Simulation summary

intergranular diffusion of Ti along the Σ5 (310)[001] symmetrical tilt boundary in fcc Ir was studied in PBEsol (remark: the same calculation in r2SCAN missed its lab check), where its activation energy for diffusion along [001] (including any defect formation energy) equals 2.52 eV.
S diffusion along the Σ5 (210)[001] symmetric tilt grain boundary in fcc Rh was studied in r2SCAN (remark: this method missed its lab check), where its activation energy for diffusion along [001] (including any defect formation energy) equals 1.10 eV, its activation energy for diffusion along [1-20] (including any defect formation energy) equals 1.48 eV, its activation energy in the easiest direction minus the bulk value equals -1.07 eV and its Qgb,min − Q_bulk + E_seg equals -2.87 eV.